Computed values

ordered BiSbSe0.5Te2.5 (space group No. 44)
functional: DFT (PBEsol)
remark: doubtful: the cell and its end members may not have kept one structure
energy of mixing ΔE_mix (reference states: Sb4SeTe5 and Bi4SeTe5, both in space group Imm2): 0.772 meV/atom